Within r2SCAN meta-GGA, non-crystalline Ga–Ge–Al–O (21.1 at.% Ga, 11.3 at.% Ge, 5.3 at.% Al and 62.3 at.% O) (remark: a learned potential made the glass) is found to have a static dielectric constant ε_0 of 10.7.

Within r2SCAN meta-GGA, non-crystalline Si–B–Al–O (18.2 at.% Si, 16.4 at.% B, 1.8 at.% Al and 63.6 at.% O) (remark: a learned potential made the glass) is found to have a static dielectric constant ε_0 of 3.79.